When Ag3Zn3Ga2 (Pmm2) is calculated with DFT-PBEsol, the density of states within about 0.2 eV of the Fermi energy is 0.220 states/eV per atom. We ran vdW-DF-C09 on 1T-TiSe2 (P = 2 GPa) and found that its density of states within about 0.2 eV of the Fermi energy is 0.289 states/eV per atom and its avg. Fermi velocity v_F is 4.300 10⁵ m/s. We ran DFT-PBEsol on ordered Ta0.4Nb0.6N (P-6m2) (biaxially strained by -0.8% in the (0001) plane) and found that its density of states within about 0.2 eV of the Fermi energy is 0.076 states/eV per atom, its E_strained − E_unstrained is 3.575 meV atom⁻¹ and its average in-plane normal stress (+ tensile, − compressive) is -6.536 GPa. We ran rev-vdW-DF2 on V2WTi2C5 (R-3m) and found that its density of states within about 0.2 eV of the Fermi energy is 0.357 states/eV per atom. We ran PW91 on Au7Zn (P2/m) (+1.5% [010] uniaxial strain) and found that its density of states within about 0.2 eV of the Fermi energy is 0.294 states/eV per atom. When Hg2H (P-3m1) (at the lattice parameters of Ag2H) is calculated with DFT-PBEsol, the density of states within about 0.2 eV of the Fermi energy is 0.289 states/eV per atom and the avg. Fermi velocity v_F is 11.76 10⁵ m/s. When ordered Hf0.25Ti0.75Si (Pm) ((001) in-plane biaxial strain of +3%, no out-of-plane cell relaxation) is calculated with TPSS, the density of states within about 0.2 eV of the Fermi energy is 0.318 states/eV per atom. When Nd2PdO4 (I4/mmm) is calculated with DFT (LDA), the density of states within about 0.2 eV of the Fermi energy is 2.806 states/eV per atom, the spin polarization ratio near the Fermi energy is 97.45 % and the maximum spin magnetic moment on a single atom is 2.867 Bohr magnetons.